Computed values

Within r2SCAN+rVV10, a neutral missing Pb atom in orthorhombic caesium lead iodide in Cmcm, no. 63 (30-atom host supercell, chemical potentials taken from the elemental phases) (remark: doubtful: it includes the strain energy of another functional's geometry) is found to have an E_f of 3.9 eV. Within r2SCAN+rVV10, rhombohedral Ba2LaO6Ta in R-3, no. 148 is found to have a computed largest spacing between adjacent energy levels near the Fermi level of 4.204 eV and a computed E_LUMO − E_HOMO of 4.204 eV. hexagonal Ge2La3PdSn3 in P-62m, no. 189 was studied in r2SCAN, where its unit-cell parameter a equals 7.733 Å, its lattice constant c equals 4.444 Å, its volumetric mass density equals 7.392 g/cm3, its mean nearest-neighbour distance equals 2.989 Å and its shortest interatomic contact equals 2.893 Å. A (0001)-oriented film of Ni2Sn3 (approx. thickness 11 Å, Co instead of the outermost Ni) was studied in PBEsol (remark: doubtful), where its largest atomic spin magnetic moment equals 1.164 μ_B. Within PBEsol+DMFT, orthorhombic Co6NbW in Pmm2, no. 25 is found to have a maximum dynamically screened moment of a d shell in the paramagnetic state of 0.364 μ_B, a max. instantaneous d moment of 1.733 μ_B and a m*/m_band of 1.556. Within PBEsol, P substituting for C (site 3 of 3) in monoclinic C4Ge3Si in Cm, no. 8 (1 of 16 replaced) is found to have a substitution energy of -0.1 eV. hexagonal C2MnY in P6_3/mmc, no. 194 was studied in PET-OMat-S (machine-learned potential), where its lowest ω_opt(Γ) (< 0 if imaginary) equals 143.7 cm⁻¹. MgCo in Fd-3m was studied in TASK, where its DOS near E_F (about ±0.4 eV) equals 0.747 states/eV per atom, its spin polarization near the Fermi level equals -58.47 % and its largest atomic spin magnetic moment equals 1.870 μ_B. Within r2SCAN, Ga substituting for Si (site 1 of 3) in trigonal Pt3Si3Ti2Zr in P3m1, no. 156 (1 of 12 replaced) is found to have a unit-cell parameter a of 4.207 Å, a lattice constant c of 10.37 Å, a mean dopant-site bond length (CN = 4) of 2.609 Å and an atomic volume change ΔΩ/Ω_0 of 0.498 %. orthorhombic HgK2Te2 in Ibam, no. 72 was studied in PBE0, where its computed largest spacing between adjacent energy levels near the Fermi level equals 2.594 eV and its computed E_LUMO − E_HOMO equals 2.594 eV. monoclinic NiO4V(001) surface in C2/m, no. 12 (slab thickness = 6.0 Å) was studied in r2SCAN+rVV10, where its electron affinity (EA) equals 7.0 eV. Within PBEsol+DMFT, CoTeI in P21/m is found to have a maximum dynamically screened moment of a d shell in the paramagnetic state of 0.011 μ_B and a max. instantaneous d moment of 1.349 μ_B.